trigonal SrLi2Se2 (#164), (11-20) face, 6.4 Å film by LDA (remark: doubtful: it includes the strain energy of another functional's geometry) → surface energy σ 0.68 J/m^2
cubic Au2YMg (#225), In substitutional on Au, 1 in 16 by r2SCAN → ΔE_sub 0.73 eV
Sc2HfCu (P4/mmm), (110) surface, 8.9 Å film by r2SCAN → surface energy σ 1.38 J/m^2
tetragonal Al3CuPt2 (#115), neutral vacant Al site (next to 4 Pt), 24-atom cell, from the pure elements by PET-OMAD-S (machine-learned potential) → ΔE_f 2.54 eV
tetragonal Al4Ir5Mo (#123) by r2SCAN → volume per atom 13.7 Å3/atom
nickel monosilicide (NiSi), slab cut parallel to the (001) plane, about 8 Å thick by PBEsol → work function 4.45 eV
Ti4Rh4AsP3 (P-43m) by vdW-DF3-opt2 → heat of formation -0.95 eV/atom
tetragonal AlRu3Nb2 (#123), (110) face, 6.6 Å film by HSE06 (remark: doubtful) → DOS within ~0.2 eV of E_F 0.512 states/eV per atom
rhombohedral AlCu5AgPt (#160), (11-20) face, 10.4 Å film by PBEsol → surface energy σ 1.51 J/m^2
tetragonal Ir4Sc5Mg (#123) by HSEsol → DOS within ~0.2 eV of E_F 0.258 states/eV per atom
tetragonal Ga2Pt9Fe (#123), neutral vacant Pt site (site 3 of 4), 48-atom cell, from the pure elements by PBEsol (remark: not the ground state) → ΔE_f 1.24 eV
rhombohedral CdPb3Te4 (#166), neutral Cd-on-Te antisite defect (next to 3 Cd and 3 Pb), 32-atom cell, from the pure elements by r2SCAN → ΔE_f 2.20 eV
W2Sn2TeS7 (P1) by HSE06 (remark: doubtful: it includes the strain energy of another functional's geometry) → mixing energy relative to WSnTe4 and WSnS4 in the Cm structure -7.463 meV atom⁻¹
orthorhombic Ti5Si (#65), (100) face, 7.8 Å film by BEEF-vdW (remark: doubtful: it includes the strain energy of another functional's geometry) → surface energy σ 1.79 J/m^2
LaNi4Si2 (I4/mcm) by PET-OMat-S (machine-learned potential) → single-crystal elastic constant C44 6.51 GPa, Poisson's ratio ν_H in the Hill approximation 0.408, longitudinal wave speed c_L in a polycrystal 5.014 km/s, aggregate shear-wave velocity V_S 1.974 km/s, Debye temperature from elastic constants 275.2 K
InAuNiSn (P3m1), neutral In interstitial, 36-atom cell by HSE06 → DOS within ~0.4 eV of E_F 0.346 states/eV per atom
monoclinic NiScF5 (#15), neutral vacant Ni site, 28-atom cell by DSH (remark: not the ground state; doubtful: the run may have ended in a false, metastable or unconverged electronic or spin state) → computed width of the largest electronic gap close to E_F 4.630 eV, computed HOMO-LUMO gap 4.630 eV, total spin magnetic moment of the cell 4 μ_B, largest on-site spin moment 1.855 μ_B
SrIrNiZn, (11-20) film, about 8 Å thick by vdW-DF2 (remark: doubtful) → work function 3.49 eV
monoclinic aluminum niobate (#12), (110) face, 3.6 Å film by r2SCAN → surface energy σ 0.87 J/m^2
HfZr3S6 (C2/m) by r2SCAN → a-axis lattice constant 6.262 angstrom, b 10.83 angstrom, unit-cell parameter c 6.334 angstrom, density 5.270 g/cm³, ⟨d_NN⟩ 2.540 angstrom, lattice angle β of the conventional cell 109.1 degrees
orthorhombic Ti3HfN (#31), neutral vacant N site, 30-atom cell, from the pure elements by r²SCAN+SOC (remark: doubtful: it includes the strain energy of another functional's geometry) → ΔE_f 4.49 eV
monoclinic PdLa4PSe2 (#10) by r2SCAN → heat of formation -1.77 eV/atom
rhombohedral Al7La3Mg2 (#166), In substitutional on Al (7-fold site), 1 in 28 by SevenNet-l3i5 (machine-learned potential) → ΔE_sub 0.05 eV
tetragonal BiPd5Se (#123), neutral vacant Bi site, 28-atom cell, from the pure elements by HSE06 (remark: doubtful: it includes the strain energy of another functional's geometry) → ΔE_f 2.39 eV
monoclinic cobalt metagermanate, (001) face, 9.9 Å film by GAM → electron affinity 5.12 eV
Au2Cu2Sn (I4mm), Pt substituting for Au (10-fold site), 1 in 10 by HSE12 → DOS within ~0.4 eV of E_F 0.237 states/eV per atom
hexagonal BiCo3La3 (#176), (0001) face, 6.3 Å film by PBEsol → computed band gap 0.00 eV
CeCuAl (P-62m) by r2SCAN (remark: doubtful) → volume per atom 20.2 Å3/atom
antiferroelectric potassium cyanide, P substitutional on N, 1 in 8 by HSE06 → a-axis lattice constant 4.320 angstrom, b 6.289 angstrom, unit-cell parameter c 5.393 angstrom, mean dopant–nearest-neighbour distance 1.575 angstrom, relative change in volume per atom 5.531 %
Ir3FeRu, slab cut parallel to the (001) plane, about 10 Å thick (on the ordered crystal's own axes) by PBEsol → work function 5.32 eV
monoclinic BiSbSSe2 (#6) by PET-OMat-S+D3(BJ) (machine-learned potential) → compression modulus 36 GPa
hexagonal ZnCuAgY3Mg3 (#174) by r2SCAN → a-axis lattice constant 7.538 angstrom, unit-cell parameter c 4.116 angstrom